Simulation summary

Calculations on an O atom (bonded to 3 In; 3.39 Å from the defect) at an O vacancy (charge 0; the missing O was bonded to 3 In; nearest metals In at 1.8 Å, In at 1.9 Å, In at 2.3 Å, Ga at 3.2 Å and Zn at 3.6 Å) in amorphous InGaZnO4 of low density (4.75 g/cm³) with LAK on r2SCAN geometries (remark: such values missed their lab check; a learned potential made the glass) yield an oxygen-17 quadrupolar coupling C_Q of 5.00 MHz.